At the optB88-vdW//rev-vdW-DF2 level, CoCl2/CoSi2(111) (Si termination, CH3 precoverage 5.4 nm⁻²) (lateral cell area: 1.12 nm²) (remark: the same calculation in rev-vdW-DF2 missed its lab check on clean surfaces; the surface itself rearranges; the layer rearranges into a lower form than its reference) shows an adsorption energy E_ads (negative = bound) of -3.88 eV and a change in E_ads with respect to the pristine surface (positive = less strongly bound) of -0.51 eV.
At the GGA-PBEsol level, the band of the N-H stretch of NH bonded to three Al (one mode per cell) at the reacting site after the step N-H* + N-Hf(NH2)3* → (N)2Hf(NH2)2* + NH3 (earlier: HfCl4 binds at N-H and loses Cl as HCl, then NH3 replaces the grafted group's Cl with NH2, releasing HCl (three times)) on AlN(10-10) with 1 ML NH2 atop surface Al and 1 ML H atop surface N (one per site) (A_cell = 0.9 nm²) (remark: not checked against measurements; the product may have lower forms) shows a per-cell infrared absorption intensity for light polarized normal to the surface of 9.3 km/mol.